Simulation summary

Within DFT-PBEsol, tetragonal As4 Cd1 Cu1 Ge2 (I-4) (+1.2% equibiaxial strain in (001)) is found to have a strain energy of 1.552 meV atom⁻¹ and a mean in-plane stress (negative in compression) of 0.794 GPa.
tetragonal C1 Cu3 S4 (I-42m) (ε_[001] = +1%, uniaxial) was studied in DFT-PBEsol, where its strain energy equals 0.377 meV atom⁻¹ and its longitudinal stress in uniaxial tension (+) or compression (−) equals 0.743 GPa.
cubic Co1 Ti1 (Pm-3m) (uniaxially strained by -3.6% along [111], zero transverse strain) was studied in MEAM (force field), where its strain energy equals 18.84 meV atom⁻¹ and its longitudinal stress in uniaxial tension (+) or compression (−) equals -14.04 GPa.
Within DFT (LDA), rock-salt yttrium mononitride (Fm-3m) (ε_[001] = -0.75%, uniaxial) is found to have a strain energy of 0.845 meV atom⁻¹ and a longitudinal stress in uniaxial tension (+) or compression (−) of -2.637 GPa.
Within DFT (r2SCAN), hexagonal Ru3 Si2 Y1 (P6/mmm) (+2% biaxial strain in (10-10), no Poisson relaxation) is found to have a strain energy of 17.27 meV atom⁻¹ and a mean in-plane stress (negative in compression) of 8.449 GPa.
Within PET-MAD-S 1.6 (machine-learned potential), trigonal Al3 Pt2 (P-3m1) (ε_[11-20] = +2%, uniaxial) is found to have a strain energy of 3.577 meV atom⁻¹ and a longitudinal stress in uniaxial tension (+) or compression (−) of 3.583 GPa.
Within EAM (force field), orthorhombic Ni3 Ta1 (Pmmn) (-1.5% biaxial strain in (001), no Poisson relaxation) is found to have a strain energy of 8.420 meV atom⁻¹ and a mean in-plane stress (negative in compression) of -7.750 GPa.
Within TM, tetragonal N3 Ti2 Y1 (I4/mmm) (+2% biaxial strain in (001), no Poisson relaxation) is found to have a strain energy of 13.97 meV atom⁻¹ and a mean in-plane stress (negative in compression) of 9.879 GPa.
MgCd4S3Te2 (R3m) (+3% uniaxial strain along [0001], other dimensions held) was studied in DFT-PBEsol, where its strain energy equals 5.785 meV atom⁻¹ and its longitudinal stress in uniaxial tension (+) or compression (−) equals 2.376 GPa.
Within MACE-MPA-0 (machine-learned potential), Pt5Ag (P4/mmm) (-0.8% biaxial strain in the (100) plane) is found to have a strain energy of 1.987 meV atom⁻¹ and a mean in-plane stress (negative in compression) of -2.482 GPa.
Within MACE-MPA-0 (machine-learned potential), cubic Pt7 Zr1 (Fm-3m) (ε_[111] = +3%, uniaxial) is found to have a strain energy of 10.33 meV atom⁻¹ and a longitudinal stress in uniaxial tension (+) or compression (−) of 6.804 GPa.
Within DFT-PBEsol, hexagonal barium nickel trioxide (P63mc) (+2.25% equibiaxial strain in (0001)) (remark: doubtful) is found to have a strain energy of 7.892 meV atom⁻¹.